Calculated properties

## hexagonal Zr-Ni-In compound Zr$_{6}$NiIn$_{2}$ (space group P$\bar{6}$2m)
DFT (PBEsol) results
formation energy: -0.3 eV/atom

## trigonal lithium lead fluoride (Li$_{2}$PbF$_{6}$) (space group P321)
HISS results
calculated smallest direct gap: 6.440 eV

## ZnV2O4 (space group I41/amd), +2% biaxial strain in the (100) plane
BEEF-vdW results
calculated band gap: 0.0 eV

## trigonal Pt-Rh-Ni compound PtRhNi (space group P3m1)
r2SCAN meta-GGA results
density: 14.51 g/cm³
mean distance to the nearest neighbour: 2.586 Å
lattice constant a: 2.700 Å
lattice constant c: 12.93 Å
mean distance from the Rh site to its 12 nearest neighbours: 2.659 Å

## monoclinic BaSrGeS$_{4}$ (space group P2$_{1}$/m), -1.6% uniaxial strain parallel to [100]
HSE06 hybrid DFT results
longest distance from S to its first shell of neighbours: 2.208 Å
mean transverse strain: 0.430 %

## monoclinic La-Zn-In-Ga compound La$_{4}$Zn$_{4}$InGa$_{3}$ (space group Pm)
PET-OMat-S (machine-learned potential) results
bulk modulus: 51 GPa

## Ta4N5 (space group I4/m), -3% uniaxial strain along [100]
DFT (PBEsol) results
calculated band gap: 0.0 eV

## hexagonal yttrium carbide (YC) (space group P6$_{3}$/mmc)
SevenNet-l3i5 (machine-learned potential) results
volume: 17 Å³/atom

## orthorhombic tin oxide (SnO) (space group Pmn2$_{1}$), +5.4% [001]/[010] shear strain
r²SCAN+D3(BJ) results
remark: doubtful: the differences between the cells may be largely numerical noise or rounding
electron effective mass: 0.35 m_e

## tetragonal hafnium nickel aluminum arsenide (Hf$_{2}$Ni$_{2}$AlAs) (space group I$\bar{4}$2d), +2% uniaxial strain parallel to [001]
r2SCAN meta-GGA results
remark: doubtful
hole mass (harmonic mean over directions): 0.859 m_e

## rhombohedral barium bismuth gallium oxide (BaBi$_{2}$Ga$_{2}$O$_{7}$) (space group R32), lattice parameters set to BaBi$_{2}$Al$_{2}$O$_{7}$ values
DFT (PBEsol) results
calculated band gap: 3.0 eV

## MgSbF5 (space group Immm)
HSE06 hybrid DFT results
calculated smallest direct gap: 4.524 eV

## tetragonal cadmium zinc oxide (CdZn$_{2}$O$_{3}$) (space group I$\bar{4}$m2)
MACE-MPA-0 (machine-learned potential) results
volume: 14 Å³/atom

## Pb2TiRuO6 (space group P4/mmm)
r2SCAN meta-GGA results
density of states within about 0.2 eV of the Fermi level: 0.139 states/eV per atom
spin polarisation near the Fermi level: -70.70 %
largest spin moment on one atom: 1.403 μB

## orthorhombic manganese antimonide (Mn$_{3}$Sb) (space group Cmcm)
r2SCAN meta-GGA results
density of states within about 0.2 eV of the Fermi level: 0.560 states/eV per atom
spin polarisation near the Fermi level: -23.01 %
largest spin moment on one atom: 4.142 μB

## CdTi4SiC2 (space group #187), constrained to the Ti4InSiC2 lattice
r2SCAN meta-GGA results
mean distance to the nearest neighbour: 2.298 Å
mean distance from the Cd site to its 12 nearest neighbours: 3.060 Å

## PbTi2SnO6 (space group Fm-3m)
HSE06 hybrid DFT results
volume: 12 Å³/atom

## Ba2SnAsBi (space group Cmc21)
r2SCAN meta-GGA results
volume: 38 Å³/atom

## SrOsF6 (space group R-3)
WC results
magnetic moment: 0.2 μB/atom

## chalcopyrite ZnSiP2 (space group I-42d), +1.6% biaxial strain in the (001) plane, other dimensions held
DFT-LDA results
hole mass (harmonic mean over directions): 0.257 m_e
observed: unstrained ZnSiP2 (I-42d): hole mass = 0.4 m_e

## cubic potassium barium phosphide (KBaP) (space group F$\bar{4}$3m), under biaxial strain of +2.4% in the (110) plane, other dimensions fixed
HSE06 hybrid DFT results
mean distance to the nearest neighbour: 3.334 Å
shortest distance from Ba to its first shell of neighbours: 3.332 Å
longest distance from Ba to its first shell of neighbours: 3.382 Å

## Pd5PtC2 (space group C2)
MACE-MPA-0 (machine-learned potential) results
shear modulus (Hill average): 33.33 GPa
Young's modulus (Hill average): 93.01 GPa
Poisson's ratio (Hill average): 0.395
longitudinal speed of sound in a polycrystal: 4.101 km/s
transverse speed of sound in a polycrystal: 1.706 km/s
elastic Debye temperature: 240.6 K

## tetragonal cesium indium hydride (Cs$_{2}$InH$_{5}$) (space group P4/mmm)
HSE06 hybrid DFT results
calculated smallest direct gap: 2.902 eV
hole mass (harmonic mean over directions): 0.789 m_e

## AgCdCO3H (space group P-6m2)
vdW-DF-cx results
volume: 12 Å³/atom